{"formula": "PtRu3Sc4", "sg": "R-3m", "xc": "r²SCAN", "ρλ along the worst axis [×10⁻¹⁶ Ω m²]": 9.98}
{"formula": "Ni2Co15Y2", "sg": "R-3m", "xc": "r²SCAN", "ρλ along the worst axis [×10⁻¹⁶ Ω m²]": 16.6, "spin polarization P of the electric current [%]": 77}
{"formula": "PdRh3Ca2Ge4", "sg": "P-4m2", "xc": "r²SCAN", "ρλ along the worst axis [×10⁻¹⁶ Ω m²]": 25.3}
{"formula": "La2Ru2Ir3B4", "sg": "Fmmm", "xc": "r²SCAN", "ρλ along the worst axis [×10⁻¹⁶ Ω m²]": 21.8}